First-principles data

formula, space group, functional, E_form [eV atom⁻¹]
CuNi2Sr2, Immm, r²SCAN, 0.0
BiIn5Mg6, Immm, r²SCAN, -0.1